{"compound": "ordered Cd0.5Zn0.5Se(11-20) surface", "space_group": "#156", "system": "6.3 Å thick film", "method": "HSE06@PBE", "electron affinity [eV]": 3.79}
{"compound": "Mg2HgZn2Te5", "space_group": "R3m", "system": "(11-20) surface, 6.8 Å film", "method": "PBE", "electron affinity [eV]": 3.82}
{"compound": "CsHClF", "space_group": "Ima2", "system": "(010) surface, 10.3 Å film", "method": "HSE06", "electron affinity [eV]": 1.30}
{"compound": "SnGeSi", "space_group": "Imm2", "system": "(100) surface, 8.2 Å film, hydrogen-capped", "method": "PBEsol", "electron affinity [eV]": 3.59}